Formula; Space group; Case; Functional; Remark; Result; observed
Ta2W2NbC5; C2; at 8 GPa; PBEsol; -; density of states within about 0.2 eV of the Fermi energy 0.574 states/eV per atom; -
NbMo7N8; P3m1; under uniaxial strain of -3% in the [0001] direction, other dimensions fixed; PBEsol; -; "density of states within about 0.4 eV of the Fermi energy 0.409 states/eV per atom; strain energy 23.35 meV/atom; uniaxial stress σ (positive in tension) -25.82 GPa"; -
W2MoS6; -; 2D slab, ε_biax = -0.5% in plane; rVV10; -; calculated band gap 1.93 eV; -
TaW4GeSi9; I4mm; (001) in-plane biaxial strain of +0.5%; PET-OMAD-S (machine-learned potential); -; "strain energy 0.934 meV/atom; direction-averaged in-plane stress σ_ip (positive for tension) 2.157 GPa"; -
PbZrO3; P4mm; (001) in-plane biaxial strain of +2%; PBEsol; -; "unit-cell parameter a 4.200 Å; lattice parameter c 4.180 Å; D_calc 7.802 g cm⁻³; nearest-neighbor distance averaged over all atoms 2.152 Å; minimum first-shell distance around Zr 1.981 Å; d_max from Zr to its first coordination shell 2.199 Å"; unstrained PbZrO3 (Pbam): density 8.3 g/cm³
TaCu5; P6_322; -; r2SCAN; -; V/N 12.7 Å³ per atom; -
Zr3CN; R3c; +1.2% biaxial strain in the (0001) plane; PBE; -; ε_zz (z normal to the (0001) plane) -0.742 %; -
RuIr; P-6m2; (10-10) in-plane biaxial strain of -1%; PBE; -; "density of states within about 0.2 eV of the Fermi energy 0.893 states/eV per atom; average electron speed at the Fermi level 5.456 10⁵ m/s; strain energy 6.458 meV/atom; direction-averaged in-plane stress σ_ip (positive for tension) -7.345 GPa"; -
TaNbO5; Pm; -1% biaxial strain in the (001) plane; PBEsol; doubtful; hole effective mass m_h* harmonically averaged over directions 2.109 m_e; -
WMoS3Se; P3m1; +1.5% uniaxial strain along [1-100]; GFN1-xTB (tight binding); -; calculated E_g^dir 0.832 eV; -
Ta3WVC5; Imm2; (001) biaxial strain, ε_∥ = +2%, ε_⊥ = 0; PBEsol; -; "nearest-neighbor distance averaged over all atoms 2.196 Å; minimum first-shell distance around C 2.169 Å; d_max from C to its first coordination shell 2.244 Å"; -
As3Sb; Pm; -; PBEsol; -; As-site bond length averaged over the 6 nearest neighbours 2.881 Å; -
HfGeSi2O8; P3m1; -; GLLB-SC; -; electron effective mass m* 0.73 m_e; -
Ge3SSeTe; Cm; under +6.75% shear between [010] and [001]; PET-MAD-S 1.6 (machine-learned potential); -; "strain energy 14.11 meV/atom; shear stress 2.672 GPa"; -
Fe3CoTe4; P-4m2; (001) in-plane biaxial strain of -3%; rev-vdW-DF2; -; ε_zz (z normal to the (001) plane) 3.250 %; -
Co2ZrSi2; I4/mmm; (001) in-plane biaxial strain of -2%; SevenNet-l3i5 (machine-learned potential); -; "strain energy 8.514 meV/atom; direction-averaged in-plane stress σ_ip (positive for tension) -5.110 GPa"; -
RuIr2Co3; P3m1; -; MACE-MPA-0 (machine-learned potential); -; V/N 12.9 Å³ per atom; -
CaSrNb2O6; P4/mmm; -; PBE+rVV10L; doubtful; density of states within about 0.2 eV of the Fermi energy 0.250 states/eV per atom; -
TiTaNbRu3; Pmm2; (001) in-plane biaxial strain of -1.5%; PBEsol; -; V/N 14.9 Å³ per atom; -
AuNiO2; P6_3/mmc; -; LDA; -; net magnetization 0.12 Bohr magnetons per atom; -
Sn2GeSi5; Pm; (100) in-plane biaxial strain of +4.5%; r2SCAN; -; "unit-cell parameter a 6.951 Å; b 4.245 Å; lattice parameter c 7.383 Å; D_calc 3.671 g cm⁻³; nearest-neighbor distance averaged over all atoms 2.471 Å; minimum first-shell distance around Si 2.390 Å"; -
Ag2PdO2; Immm; under 8 GPa; r2SCAN; -; lowest zone-centre optic mode frequency (negative when imaginary) 37.76 cm^-1; -
Hf2RuNb2N5; R3m; at the lattice parameters of Hf2ZrNb2N5; r2SCAN; doubtful; density of states within about 0.2 eV of the Fermi energy 0.305 states/eV per atom; -
Hf3VSe8; -; 2D slab, ε_biax = +1.6% in plane; PBEsol; doubtful; "strain energy 4.637 meV/atom; average in-plane stress σ_2D (+ tensile, − compressive) 1.179 N/m"; -